compound; space group; case; method; electric field gradient Vzz at the Al site [10²¹ V/m²]; ηQ(Al); ²⁷Al QCC [MHz]; highest nuclear quadrupole resonance frequency of ²⁷Al [MHz]
Nb2CoAl3; P6_3/mmc; element: Al; r²SCAN; -1.15; 0.24; 4.06; 1.20